Simulation summary

When *SiH4 → *SiH3 + *H on Rh(111) predosed with fluorine to 11.9 atoms nm⁻² (1.01 nm² cell) is calculated with optB88-vdW//rev-vdW-DF2 (remark: not checked against measurements; it may split as it lands; an adsorbed state may be short-lived), the ΔE_r (each adsorbed species calculated separately) is 0.71 eV. We ran rev-vdW-DF2 on the reaction Zr(CH3O)(MeCp)* → Zr(CH3O)* + (MeCp)* on Al-terminated D023-ZrAl3(110) (remark: this method puts whole depositions too far uphill) and found that its ΔE_r (each adsorbed species calculated separately) is 1.40 eV. We ran optB88-vdW//rev-vdW-DF2 on the reaction OC(O)CFO* → CFO* + CO2* on Ir(100) (remark: not checked against measurements) and found that its ΔE_r (each adsorbed species calculated separately) is -0.73 eV. When scission of surface-bound HCOOH into surface-bound HCO and OH on Ru(0001) predosed with F to 11.8 atoms/nm² (1.02 nm² cell) is calculated with r2SCAN+rVV10//rev-vdW-DF2 (remark: not checked against measurements), the ΔE_r (each adsorbed species calculated separately) is 1.28 eV. When the etch step (*Ge)3GeF + Cl2(g) → (*Ge)2GeClF + *GeCl (Cl2 breaking the Ge-Ge back bond) on Ge(111), with one F on each top Ge atom (1.25 nm² cell) is calculated with rev-vdW-DF2//r2SCAN+rVV10 (remark: not checked against measurements; a ligand bridges two atoms, which the equation doesn't show; other bonds change too), the energy of the product relative to the separated reactants is -1.14 eV.